Simulation summary

| Crystal | Symmetry | System | Functional | Remark | Electron affinity (EA) [eV] |
|---|---|---|---|---|---|
| CaSnO3 | Pnma | (100) surface, 8.5 Å film | DFT-PBEsol | - | 4.67 |
| VCu3O6 | Cmc21 | (100) surface, 7.9 Å film | DFT-r2SCAN | - | 6.68 |
| MgRb₂CsBr₅ (100) | Immm, No. 71 | 7.9 Å thin film | EV93 | - | 2.05 |
| ScSe₂ | - | neutral Se vacancy (4-fold site) in a sheet, 36-atom supercell | DFT-PBEsol | - | 4.42 |
| ordered In₀.₅Al₀.₅P₀.₅Sb₀.₅ (112̄0) | R3m, No. 160 | 10.5 Å thin film | r2SCAN+rVV10 | - | 4.18 |
| AgOF | C2/m | (010) surface, 7.2 Å film | HISS | doubtful: the cells may be in different spin or electronic states, so their differences needn't come from the stated change | 5.40 |
| InKSe (110) | Cmcm, No. 63 | 11.8 Å thin film | DFT-PBEsol | - | 3.75 |
| CaB₂C₂ (100) | I4/mcm, No. 140 | 10.7 Å thin film | DFT-PBEsol | - | 4.05 |
| AgIBr2 | C2/m | (100) surface, 7.4 Å film | DFT-HSE06 | - | 4.63 |
| α-PbCl2-type MnF₂ (001) | - | 10.3 Å thin film | vdW-DF2 | not the ground state | 4.24 |
| Rb2TeO2F4 | I4/m | (101) surface, 10.2 Å film | DFT-HSE06 | - | 2.08 |
| GaCsBr₄ (100) | Pnma, No. 62 | 12.2 Å thin film | DFT-r2SCAN | - | 2.96 |
| TiRb₂Cl₄Br₂ (100) | I4/mmm, No. 139 | 3.6 Å thin film | DFT-PBEsol | - | 4.60 |
| Cd3HgS2Te2 | P3m1 | (11-20) surface, 4.4 Å film | DFT-r2SCAN | - | 3.42 |
| HfSSe | C2/m, No. 12 | sheet, 3-layer | r2SCAN+D3(BJ) | - | 5.12 |
| VKSe₂ (112̄0) | P6₃/mmc, No. 194 | 8.7 Å thin film | DFT-r2SCAN | doubtful: the cells may differ in a second way, such as a distortion that only some of them made, so their differences needn't come from the stated change | 3.03 |
| ordered In₀.₆Al₀.₄Sb (100) | I4̄m2, No. 119 | 6.8 Å thin film | DFT-r2SCAN | - | 4.57 |
| Pt2Se3Te | - | sheet | HSE06+D3(BJ) | - | 4.72 |
| NiNaO₂ (010) | P2₁/c, No. 14 | 4.5 Å thin film | DFT-r2SCAN | - | 4.02 |
| KCs₂I₃ (101̄0) | P3̄m1, No. 164 | 13.6 Å thin film | DFT-r2SCAN | - | 1.92 |
| Be₂CaP₂ (101̄1) | P3̄m1, No. 164 | 8.7 Å thin film | DFT (LDA) | - | 3.09 |
| ordered In₀.₂Ga₀.₂Al₀.₆Sb (010) | Imm2, No. 44 | 4.4 Å thin film | mBEEF | - | 4.02 |
| Zn₂Be₂MgS₅ (112̄0) | R3m, No. 160 | 5.5 Å thin film | DFT-r2SCAN | - | 3.37 |
| Hg₃SSe₂ (010) | Cc, No. 9 | 12.8 Å thin film | DFT-HSE06 | - | 4.85 |
| CoAlCl6 | - | Rh substituting for Co in a sheet, 1 in 4 | r2SCAN+rVV10 | - | 5.46 |
| ordered MoSe₀.₅Te₁.₅ | C2/m, No. 12 | sheet, 2-layer | DFT-HSE06 | - | 3.96 |
| MgCd2SSe2 | Cmc21 | (010) surface, 3.6 Å film | DFT-HSE06 | - | 3.20 |
| PbClI | P3m1, No. 156 | sheet, 4-layer | HSE12 | doubtful | 3.50 |
| Mg₂BaS₃ (010) | Immm, No. 71 | 12.9 Å thin film | HSEsol | - | 2.69 |
| HgPH₃ | P2₁/m, No. 11 | sheet, 3-layer | rVV10 | - | 3.37 |
| Ag₂SiSe₃ (100) | Cmc2₁, No. 36 | 12.0 Å thin film | DFT-r2SCAN | - | 4.08 |
| HfMgO₃ (101̄1) | R3̄, No. 148 | 8.7 Å thin film | WC | - | 2.50 |